{"formula": "zircon-type hafnium silicate", "case": "Si-Ti pair (Si_Hf–Ti_Hf), charge +1, spin 1/2, about C1 symmetry, nucleus: O with 1 Si at 1.64 Å and 2 Hf at 2.14 to 2.24 Å, 2.54 Å from the atom with the most spin", "xc": "r2SCAN on HSE06 geometries", "Voronoi spin population of the atom [electrons]": 0.103}
{"formula": "tetragonal rutile tin dioxide", "case": "Zn-Zn pair (Zn_Sn–Zn_Sn), charge -3, spin 1/2, about Cs symmetry, nucleus: Sn with 6 O at 2.00 to 2.10 Å, 2.1 Å from the atom with the most spin", "xc": "r2SCAN on HSE06 geometries", "Voronoi spin population of the atom [electrons]": -0.007}
{"formula": "4H-silicon carbide", "sg": "P6_3mc, no. 186", "case": "C-on-Si antisite adjacent to a vanadium substitutional on Si, 4H polytype, charge 0, spin 1/2, on the quasi-cubic site of Si and the quasi-cubic site of Si, about C1 symmetry, nucleus: Si with 4 C at 1.86 to 1.89 Å, 3.13 Å from the atom with the most spin", "xc": "PBEsol on HSE06 geometries", "Voronoi spin population of the atom [electrons]": 0.009}
{"formula": "anatase TiO2", "sg": "I41/amd", "case": "vanadium (V, which isn't a vacancy) on Ti's site, charge -1, spin 1, about C2v symmetry, nucleus: Ti with 6 O at 1.88 to 1.99 Å, 3.75 Å from the atom with the most spin, mean of 2 alike", "xc": "r2SCAN on HSE06 geometries", "Voronoi spin population of the atom [electrons]": 0.030}
{"formula": "gallium phosphide (GaP)", "case": "Au substitutional on Ga, charge +1, spin 3/2, about Td symmetry, nucleus: P with 4 Ga at 2.36 Å, 9.74 Å from the atom with the most spin, mean of 12 alike", "xc": "PBEsol on HSE06 geometries", "remark": "the ground state is unsure; a mean over unlike nuclei or directions; not a gapped ground state in this method", "Voronoi spin population of the atom [electrons]": 0.013}
{"formula": "sapphire (alumina)", "case": "Cr substitutional on Al, charge +1, spin 1, about C1 symmetry, nucleus: Al with 6 O at 1.83 to 2.02 Å, 2.83 Å from the atom with the most spin", "xc": "DD-PBE0 on HSE06 geometries", "Voronoi spin population of the atom [electrons]": 0.001}
{"formula": "hexagonal lanthanum oxide", "case": "Hf-vacancy pair (Hf_La–V_O), charge -3, spin 1, on the O site with 4 La at a mean 2.39 Å, about Cs symmetry, nucleus: La with 6 O at 2.40 to 3.03 Å, 3.69 Å from the atom with the most spin, mean of 2 alike", "xc": "DD-PBE0 on HSE06 geometries", "remark": "the ground state is unsure", "Voronoi spin population of the atom [electrons]": 0.331}
{"formula": "diamond cubic Si", "sg": "Fd-3m", "case": "Pt on Si's site next to Te on Si's site, charge +1, spin 1/2, about Cs symmetry, nucleus: Si with 4 Si at 2.35 to 2.37 Å, 5.97 Å from the atom with the most spin, mean of 2 alike", "xc": "DD-PBE0 on HSE06 geometries", "Voronoi spin population of the atom [electrons]": 0.022}
{"formula": "HfZrO4", "sg": "Pc", "case": "La on Zr's site next to W on Hf's site, polar orthorhombic phase, Hf and Zr in alternate (001) planes, charge -2, spin 3/2, about C1 symmetry, nucleus: W with 6 O at 2.05 to 2.21 Å, part of the defect and with the most spin", "xc": "DFT-HSE06", "Voronoi spin population of the atom [electrons]": 2.151, "spin-up minus spin-down s occupation in the atom's PAW sphere [electrons]": 0.134, "integrated p spin density inside the atomic PAW sphere [electrons]": 0.006, "d-orbital spin population in the atom's PAW sphere [electrons]": 1.977, "Nf↑ − Nf↓ in the atom's PAW sphere [electrons]": 0.002}
{"formula": "beta-silicon nitride", "sg": "P6_3/m, no. 176", "case": "C-Si pair (C_N–Si_N), charge -1, spin 1/2, on the N site with 3 Si at a mean 1.73 Å and the N site with 3 Si at a mean 1.73 Å, about C1 symmetry, nucleus: Si with 4 N at 1.69 to 1.74 Å, 3.05 Å from the atom with the most spin", "xc": "DFT-HSE06", "remark": "this charge is never the stable one", "Voronoi spin population of the atom [electrons]": 0.011, "spin-up minus spin-down s occupation in the atom's PAW sphere [electrons]": 0.005, "integrated p spin density inside the atomic PAW sphere [electrons]": 0.006}
{"formula": "sinoite (disilicon dinitride oxide)", "case": "B-N pair (B_Si–N_O), charge +1, spin 1/2, about C1 symmetry, nucleus: Si with 4 N at 1.66 to 1.77 Å, 1.75 Å from the atom with the most spin", "xc": "DFT-HSE06", "Voronoi spin population of the atom [electrons]": 0.004, "spin-up minus spin-down s occupation in the atom's PAW sphere [electrons]": -0.003, "integrated p spin density inside the atomic PAW sphere [electrons]": -0.008, "d-orbital spin population in the atom's PAW sphere [electrons]": 0.007}
{"formula": "cubic diamond (carbon)", "case": "Zr substitutional, charge -1, spin 1/2, about D2d symmetry, nucleus: C with 4 C at 1.48 to 1.57 Å, 2.61 Å from the atom with the most spin, mean of 8 alike", "xc": "r2SCAN on HSE06 geometries", "Voronoi spin population of the atom [electrons]": 0.016}
{"formula": "hafnium oxide (HfO2)", "sg": "Pca2_1, no. 29", "case": "La-Ta pair (La_Hf–Ta_Hf), charge +1, spin 1/2, about C1 symmetry, nucleus: La with 8 O at 2.29 to 2.91 Å, part of the defect, 2.31 Å from the atom with the most spin", "xc": "r2SCAN on HSE06 geometries", "remark": "a lower, rearranged state exists; the electron may be partly the host's own", "Voronoi spin population of the atom [electrons]": 0.033}
{"formula": "alpha-quartz SiO2", "sg": "P3221", "case": "Al on Si's site next to Sn on Si's site, charge +1, spin 1, about C1 symmetry, nucleus: Sn with 4 O at 1.87 to 2.05 Å, part of the defect, 2.05 Å from the atom with the most spin", "xc": "DFT-HSE06", "remark": "HSE06, which gave the structure, may spread the hole too far", "Voronoi spin population of the atom [electrons]": -0.007, "spin-up minus spin-down s occupation in the atom's PAW sphere [electrons]": -0.004, "integrated p spin density inside the atomic PAW sphere [electrons]": -0.010, "Nf↑ − Nf↓ in the atom's PAW sphere [electrons]": 0.004}
{"formula": "cubic yttrium oxide", "sg": "Ia-3, no. 206", "case": "F-H pair (F_O–H_i), charge -1, spin 1/2, about C1 symmetry, nucleus: Y with 6 O at 2.24 to 2.38 Å, 3.66 Å from the atom with the most spin", "xc": "r2SCAN on HSE06 geometries", "Voronoi spin population of the atom [electrons]": 0.138}
{"formula": "aluminum nitride (AlN)", "case": "Zn-vacancy pair (Zn_Al–V_N), charge -1, spin 1/2, about Cs symmetry, nucleus: Al with 3 N at 1.88 to 1.91 Å, with the most spin", "xc": "DD-PBE0 on HSE06 geometries", "Voronoi spin population of the atom [electrons]": 0.195}